Computed values

Ir-Pt-Cu compound IrPtCu2 (P4mm, No. 99), constrained to the IrNiCu2 lattice by r2SCAN → N(E) within ~0.2 eV of E_F 0.793 states/eV per atom, mean Fermi velocity ⟨v_F⟩ 3.927 10⁵ m/s, polarization-averaged intraband plasma energy 6.316 eV, intraband plasma energy for polarisation parallel to the basal plane 6.844 eV, c-axis Drude plasma frequency 5.100 eV, (ρλ)_avg over directions 7.232 10⁻¹⁶ Ω m²
epsilon-Cu3Sn (Pmmn, No. 59), (001)-plane biaxial strain: +1.6% by LDA (VWN) → N(E) within ~0.2 eV of E_F 0.260 states/eV per atom
Ba-Pd-Hg-Ga compound BaPdHgGa (R3m, No. 160) by HSE06 → N(E) within ~0.2 eV of E_F 0.457 states/eV per atom, mean Fermi velocity ⟨v_F⟩ 6.545 10⁵ m/s, Hill shear modulus 16.26 GPa, Young's modulus E in the Hill approximation 43.88 GPa, elastic modulus C11 79.73 GPa, elastic modulus C12 43.77 GPa
W-Ir-Ni compound WIr2Ni (I4/mmm, No. 139) by PBEsol → N(E) within ~0.2 eV of E_F 0.890 states/eV per atom, mean Fermi velocity ⟨v_F⟩ 3.567 10⁵ m/s, Hill shear modulus 163.5 GPa, Young's modulus E in the Hill approximation 423.3 GPa, elastic modulus C11 482.0 GPa, elastic modulus C12 265.1 GPa